Within DFT-r2SCAN, a neutral Ta-site vacancy in TaSi2 (P3212) (27-atom cell) is found to have an avg. 1NN radial relaxation around the defect (+ outward, − inward) of -0.074 Å and a maximum displacement of a host atom from its unrelaxed position of 0.170 Å.
A neutral Si-site vacancy in hexagonal CrSi2 (27-atom cell) was studied in DFT-PBEsol, where its avg. 1NN radial relaxation around the defect (+ outward, − inward) equals -0.060 Å and its maximum displacement of a host atom from its unrelaxed position equals 0.213 Å.
Within DFT-r2SCAN, a neutral Si-site vacancy (site 1 of 3) in SrBa2Si6 (P-1) (36-atom cell) is found to have an avg. 1NN radial relaxation around the defect (+ outward, − inward) of -0.081 Å and a maximum displacement of a host atom from its unrelaxed position of 0.236 Å.
A neutral Sc-site vacancy in AlScIn2O6 (P-6m2) (40-atom cell) was studied in DFT-PBEsol, where its avg. 1NN radial relaxation around the defect (+ outward, − inward) equals 0.071 Å and its maximum displacement of a host atom from its unrelaxed position equals 0.536 Å.
Neutral P on the W site in WP (P-6m2) (36-atom cell) was studied in DFT-PBEsol, where its avg. 1NN radial relaxation around the defect (+ outward, − inward) equals -0.011 Å and its maximum displacement of a host atom from its unrelaxed position equals 0.066 Å.
Within DFT-PBE, a neutral Al-site vacancy in BAlPSb (Pmm2) (32-atom cell) is found to have an avg. 1NN radial relaxation around the defect (+ outward, − inward) of -0.187 Å and a maximum displacement of a host atom from its unrelaxed position of 0.323 Å.
Within DFT-PBEsol, a neutral Al-site vacancy (site 2 of 2) in AlF3 (Cmcm) (24-atom cell) is found to have an avg. 1NN radial relaxation around the defect (+ outward, − inward) of -0.026 Å and a maximum displacement of a host atom from its unrelaxed position of 0.396 Å.
Within PBE+D3(BJ), a neutral Br-site vacancy (2-fold site) in VBiP2Br2 (Pm) (24-atom cell) is found to have an avg. 1NN radial relaxation around the defect (+ outward, − inward) of 0.272 Å and a maximum displacement of a host atom from its unrelaxed position of 0.436 Å.
A neutral Se-on-S antisite in Zn2SSe (P-4m2) (32-atom cell) was studied in DFT-r2SCAN, where its avg. 1NN radial relaxation around the defect (+ outward, − inward) equals 0.088 Å and its maximum displacement of a host atom from its unrelaxed position equals 0.088 Å.
Within DFT-PBEsol, neutral Se on the Te site (site 1 of 2) in Ge4SSeTe2 (Pm) (under -1.5% of biaxial strain in the (010) plane (on the ordered crystal's own axes), 32-atom cell) is found to have an avg. 1NN radial relaxation around the defect (+ outward, − inward) of -0.077 Å and a maximum displacement of a host atom from its unrelaxed position of 0.114 Å.
A neutral Br-site vacancy in Zn2PBr (R3m) (28-atom cell) was studied in DFT-PBEsol, where its avg. 1NN radial relaxation around the defect (+ outward, − inward) equals -0.625 Å and its maximum displacement of a host atom from its unrelaxed position equals 1.462 Å.
A neutral Fe vacancy in rhombohedral BiFeO3 (R3c) (40-atom cell) was studied in DFT-r2SCAN, where its avg. 1NN radial relaxation around the defect (+ outward, − inward) equals 0.180 Å and its maximum displacement of a host atom from its unrelaxed position equals 0.270 Å.
A neutral Al-site vacancy (10-fold site) in Al11La3 (C2/m) (28-atom cell) was studied in DFT-r2SCAN, where its avg. 1NN radial relaxation around the defect (+ outward, − inward) equals -0.046 Å and its maximum displacement of a host atom from its unrelaxed position equals 0.150 Å.
A neutral Ti-site vacancy (next to 3 C and 3 N) in Ti2Hf2CN3 (R3m) (32-atom cell) was studied in DFT-PBEsol, where its avg. 1NN radial relaxation around the defect (+ outward, − inward) equals 0.080 Å and its maximum displacement of a host atom from its unrelaxed position equals 0.105 Å.
Neutral Se on the Te site in ordered PdTe0.5Se1.5 (Pc) (24-atom cell) was studied in rev-vdW-DF2, where its avg. 1NN radial relaxation around the defect (+ outward, − inward) equals -0.071 Å and its maximum displacement of a host atom from its unrelaxed position equals 0.102 Å.
Within DFT-PBE, a neutral O vacancy (next to 3 Cd and 1 Mg) in Mg2CdZnO4 (P3m1) (32-atom cell) is found to have an avg. 1NN radial relaxation around the defect (+ outward, − inward) of -0.039 Å and a maximum displacement of a host atom from its unrelaxed position of 0.638 Å.
A neutral Pt vacancy in BaPtSb (P-6m2) (24-atom cell) was studied in DFT-r2SCAN, where its avg. 1NN radial relaxation around the defect (+ outward, − inward) equals 0.029 Å and its maximum displacement of a host atom from its unrelaxed position equals 0.029 Å.
Within DFT-PBE, a neutral C-site vacancy (next to 6 Zr) in NbZr3C4 (R-3m) (32-atom cell) is found to have an avg. 1NN radial relaxation around the defect (+ outward, − inward) of 0.076 Å and a maximum displacement of a host atom from its unrelaxed position of 0.084 Å.
Within PBE+D3(BJ), a neutral Sn-site vacancy (next to 6 I) in ordered SnBr0.5I1.5 (P3m1) (24-atom cell) is found to have an avg. 1NN radial relaxation around the defect (+ outward, − inward) of -0.100 Å and a maximum displacement of a host atom from its unrelaxed position of 0.166 Å.
A neutral Zn-site vacancy (site 1 of 3) in ordered Mg0.375Zn0.625Te (Pmm2) (32-atom cell) was studied in DFT-PBEsol, where its avg. 1NN radial relaxation around the defect (+ outward, − inward) equals -0.196 Å and its maximum displacement of a host atom from its unrelaxed position equals 0.301 Å.
A neutral B-on-P antisite in cristobalite-type BPO4 (I-4) (30-atom cell) was studied in DFT-r2SCAN, where its avg. 1NN radial relaxation around the defect (+ outward, − inward) equals -0.095 Å and its maximum displacement of a host atom from its unrelaxed position equals 0.208 Å.
Within DFT-r2SCAN, neutral Ag on the Nb site (site 1 of 2) in AgNb3 (P2/m) (32-atom cell) is found to have an avg. 1NN radial relaxation around the defect (+ outward, − inward) of 0.017 Å and a maximum displacement of a host atom from its unrelaxed position of 0.118 Å.
Within DFT-r2SCAN, a neutral Ru-site vacancy in Al2CoRu (P4/mmm) (32-atom cell) is found to have an avg. 1NN radial relaxation around the defect (+ outward, − inward) of 0.009 Å and a maximum displacement of a host atom from its unrelaxed position of 0.041 Å.
A neutral O-site vacancy (site 1 of 4) in LiCsH4SO5 (Cm) (24-atom cell) was studied in DFT-PBE, where its avg. 1NN radial relaxation around the defect (+ outward, − inward) equals -0.610 Å and its maximum displacement of a host atom from its unrelaxed position equals 0.686 Å.
Within DFT-PBE, neutral Si on the Ni site (site 1 of 2) in Ni3CoSi8 (Cmmm) (24-atom cell) is found to have an avg. 1NN radial relaxation around the defect (+ outward, − inward) of 0.081 Å and a maximum displacement of a host atom from its unrelaxed position of 0.087 Å.
A neutral P-site vacancy (site 1 of 5) in Al2Ga4P5As (Pmm2) (48-atom cell) was studied in DFT-PBEsol, where its avg. 1NN radial relaxation around the defect (+ outward, − inward) equals -0.213 Å and its maximum displacement of a host atom from its unrelaxed position equals 0.263 Å.
Within DFT-PBE, a neutral Ta-site vacancy in TaNbTi2Si4 (Pmmm) (32-atom cell) is found to have an avg. 1NN radial relaxation around the defect (+ outward, − inward) of -0.119 Å and a maximum displacement of a host atom from its unrelaxed position of 0.280 Å.
A neutral Ta-site vacancy (site 2 of 3) in Ta7ZrC8 (I4/mmm) (32-atom cell) was studied in DFT-PBEsol, where its avg. 1NN radial relaxation around the defect (+ outward, − inward) equals 0.023 Å and its maximum displacement of a host atom from its unrelaxed position equals 0.078 Å.
Within DFT-PBE, a neutral W-site vacancy (site 3 of 3) in MoW5N6 (Pmm2) (24-atom cell) is found to have an avg. 1NN radial relaxation around the defect (+ outward, − inward) of 0.056 Å and a maximum displacement of a host atom from its unrelaxed position of 0.129 Å.
Neutral Cu on the Co site in Al2CuCo (P4/mmm) (32-atom cell) was studied in DFT-PBE, where its avg. 1NN radial relaxation around the defect (+ outward, − inward) equals 0.041 Å and its maximum displacement of a host atom from its unrelaxed position equals 0.041 Å.
A neutral Ba-site vacancy in tetragonal TiBaO3 (P4mm) (40-atom cell) was studied in DFT-PBE, where its avg. 1NN radial relaxation around the defect (+ outward, − inward) equals 0.046 Å and its maximum displacement of a host atom from its unrelaxed position equals 0.073 Å.
A neutral Ta-site vacancy in W2Ta (Fmmm) (under -1.2% of biaxial strain in the (001) plane ({110} on the underlying cubic axes), 36-atom cell) was studied in DFT-PBE, where its avg. 1NN radial relaxation around the defect (+ outward, − inward) equals -0.037 Å and its maximum displacement of a host atom from its unrelaxed position equals 0.117 Å.